With PBE, we obtain for the V(Ni)^{×} defect (site 2 of 2) in orthorhombic CoNi3Si8 (Pmmm) (24-atom cell, μ_i = μ_i(pure element)) (remark: doubtful: it includes the strain energy of another functional's geometry) a formation energy of 2.30 eV.
With PBE, we obtain for tetragonal HfZrO4 (hafnium zirconate) (I41/a) a theoretical smallest direct gap of 4.432 eV.